Simulation summary

At the r2SCAN level, an O atom (bonded to 3 Ga; to 3 Ga and 1 Zn without the defect; 3.64 Å from the defect) at an O vacancy holding two H (charge 0; as two H on metals; the missing O was bonded to 2 Ga and 1 Zn; nearest metals Zn at 1.8 Å, Ga at 2.0 Å, Ga at 2.2 Å, In at 3.6 Å and Zn at 3.7 Å) in a-InGaZnO4 obtained at a quenching rate of 270 K ps⁻¹ (remark: not checked against measurements; a learned potential made the glass; includes a lasting rearrangement of the glass; with the core hole its sign may differ) shows an initial-state O 1s core-level shift (CLS) from the mean O binding energy in the defect-free film of 0.28 eV and an O 1s binding energy shift in the initial-state approximation, relative to the same atom without the defect of 0.09 eV.